Computed values

Q: What does PBEsol give for hexagonal CdMoN2 (P63/mmc) (remark: without LO-TO splitting)?
A: The highest optical phonon frequency at Γ is 651 cm^-1.

Q: What does MACE-MPA-0 (machine-learned potential) give for hexagonal KLuO2 (P63/mmc)?
A: The atomic volume is 15.5 Å3/atom.